Relaxed structures from a DFT study of the aqueous oxidation of the Ge-Si bond of GeH(SiH3)(OH)-SiH3 (a cluster model of SiGe) by peracetic acid with HF; 3 further explicit waters, its parts already together, multistep oxidation

They can include metastable forms and fragments. Learned potentials proposed many of the starting structures.

The reactants' complex (2 C, 1 F, 1 Ge, 19 H, 7 O and 2 Si atoms, singlet), relaxed in B3LYP-D4 in a continuum of water:
32
pbc="F F F"
O -0.225 0.628 0.719
Ge 1.196 0.933 1.932
Si 2.869 1.946 0.545
Si 1.62 -1.242 2.848
O -0.277 1.713 -2.808
O 0.743 0.816 -2.358
C 0.295 -0.437 -2.119
C 1.41 -1.324 -1.662
O -0.867 -0.764 -2.257
F -1.249 2.406 -0.593
O -2.268 -0.767 1.209
O -1.789 -2.796 -0.57
O -3.61 1.216 -0.154
H -1.022 0.015 0.989
H 0.595 1.915 2.959
H 2.24 3.007 -0.278
H 3.488 0.921 -0.328
H 3.899 2.538 1.434
H 0.385 -1.767 3.479
H 2.693 -1.106 3.864
H 2.061 -2.151 1.763
H -0.684 2.036 -1.929
H 1.403 -2.237 -2.274
H 2.385 -0.827 -1.723
H 1.208 -1.608 -0.618
H -2.888 -0.157 0.736
H -2.174 -1.553 0.615
H -0.623 1.433 0.186
H -2.572 -3.235 -0.936
H -1.473 -2.196 -1.28
H -3.987 0.939 -1.003
H -2.783 1.706 -0.386

The products' complex (2 C, 1 F, 1 Ge, 19 H, 7 O and 2 Si atoms, singlet), relaxed in B3LYP-D4 in a continuum of water:
32
pbc="F F F"
O -1.673 0.671 1.521
Ge -1.038 1.991 0.456
Si -2.473 2.377 -1.423
Si 2.111 1.78 0.245
O 0.565 1.353 -0.165
O 0.109 -2.388 0.815
C 1.303 -2.09 0.757
C 2.216 -2.513 -0.354
O 1.88 -1.345 1.678
F -3.156 -0.794 -0.218
O -1.45 -1.994 -1.353
O 0.299 -0.257 -2.396
O 0.097 -0.364 3.293
H -2.228 0.043 1.005
H -0.673 3.124 1.428
H -2.301 1.285 -2.407
H -3.871 2.439 -0.935
H -2.085 3.676 -2.025
H 2.288 1.766 1.717
H 3.03 0.815 -0.398
H 2.412 3.148 -0.25
H -0.856 -1.342 -1.825
H 3.137 -2.949 0.06
H 2.504 -1.619 -0.93
H 1.714 -3.23 -1.014
H -2.403 -1.329 -0.753
H -0.579 0.018 2.674
H -0.881 -2.323 -0.613
H -0.048 0.307 -3.103
H 0.416 0.344 -1.623
H 0.441 0.392 3.794
H 1.192 -0.991 2.344

An intermediate (2 C, 1 F, 1 Ge, 19 H, 7 O and 2 Si atoms, singlet), relaxed in B3LYP-D4 in a continuum of water:
32
pbc="F F F"
O -1.864 1.552 -0.034
Ge -0.277 2.556 -0.506
Si 0.175 3.635 1.593
Si 1.577 1.36 -1.453
O 0.599 -0.3 -0.835
O 1.488 -1.432 -0.785
C 1.757 -1.836 0.463
C 2.744 -2.964 0.47
O 1.261 -1.337 1.46
F -3.007 0.577 -1.947
O -1.499 -1.314 -1.86
O -2.375 -2.552 0.253
O -1.318 -0.406 1.622
H -1.681 0.799 0.615
H -0.941 3.534 -1.5
H 1.372 4.503 1.451
H -0.983 4.458 2.025
H 0.445 2.596 2.619
H 2.689 0.906 -0.576
H 1.532 0.83 -2.841
H 2.154 2.753 -1.793
H -0.629 -0.889 -1.494
H 2.973 -3.319 -0.543
H 2.337 -3.784 1.08
H 3.667 -2.606 0.952
H -2.183 -0.514 -1.957
H -2.384 1.156 -0.857
H -1.849 -1.884 -1.095
H -2.055 -1.865 0.887
H -1.892 -3.361 0.483
H -0.359 -0.628 1.539
H -1.473 -0.225 2.562

An intermediate (2 C, 1 F, 1 Ge, 19 H, 7 O and 2 Si atoms, singlet), relaxed in B3LYP-D4 in a continuum of water:
32
pbc="F F F"
O -2.151 0.769 0.362
Ge -0.815 2.024 -0.322
Si -1.858 2.809 -2.341
Si 1.48 1.278 -0.431
O 0.702 -0.497 -0.338
O 1.735 -1.514 -0.325
C 1.603 -2.39 0.679
C 2.678 -3.436 0.628
O 0.714 -2.347 1.512
F -3.019 -0.878 -1.477
O -0.845 -1.368 -2.281
O 0.293 1.608 3.35
O -1.163 -0.478 2.311
H -1.773 0.207 1.164
H -0.976 3.082 0.795
H -1.053 3.941 -2.865
H -1.884 1.72 -3.348
H -3.245 3.269 -2.076
H 2.266 0.995 0.802
H 2.126 0.928 -1.727
H 1.787 2.798 -0.499
H -0.229 -1.033 -1.555
H 3.415 -3.235 -0.158
H 2.198 -4.411 0.448
H 3.171 -3.476 1.611
H -2.058 -1.138 -1.865
H -2.524 0.133 -0.309
H -0.688 -2.324 -2.351
H 1.224 1.474 3.108
H 0.012 2.362 2.807
H -0.628 0.236 2.74
H -0.497 -1.11 1.952

An intermediate (2 C, 1 F, 1 Ge, 19 H, 7 O and 2 Si atoms, singlet), relaxed in B3LYP-D4 in a continuum of water:
32
pbc="F F F"
O -1.4 1.684 0.839
Ge -0.201 2.521 -0.348
Si -1.597 3.501 -2.046
Si 1.646 1.262 -1.232
O 0.802 -0.302 -0.318
O 1.697 -1.435 -0.32
C 2.144 -1.752 0.896
C 3.122 -2.886 0.851
O 1.79 -1.183 1.92
F -3.203 0.321 -0.777
O -2.047 -2.089 1.781
O -1.505 -1.4 -0.847
O -0.561 -0.067 2.395
H -0.888 0.697 1.726
H 0.337 3.647 0.57
H -0.847 4.565 -2.762
H -2.013 2.472 -3.034
H -2.817 4.1 -1.442
H 2.869 0.979 -0.431
H 1.518 0.535 -2.525
H 2.129 2.606 -1.836
H -1.675 -2.933 2.081
H 3.281 -3.254 -0.17
H 2.746 -3.698 1.493
H 4.076 -2.533 1.274
H -2.509 -0.418 -0.86
H -2.129 1.252 0.349
H -1.903 -2.067 0.808
H -1.453 -1.917 -1.666
H -0.6 -0.967 -0.706
H 0.355 -0.366 2.111
H -1.164 -0.875 2.224
